First-principles data

ordered Cs₀.₅K₀.₅CdAs₀.₂₅P₀.₇₅ (Cm, monoclinic) | DFT-r2SCAN | formation energy: -0.48 eV per atom
Nb₄Pt (I4/m, tetragonal) | DFT (LDA) (remark: doubtful: it includes the strain energy of another functional's geometry) | formation energy: -0.25 eV per atom
TiCoCuAl (Pmmm, orthorhombic) | DFT-r2SCAN | formation energy: -0.29 eV per atom
chalcopyrite CdSnP2 (I-42d) | PBEsol+D3(BJ) (remark: doubtful: it includes the strain energy of another functional's geometry) | formation energy: -0.03 eV per atom [lab value: formation enthalpy = -89.8 kJ/mol]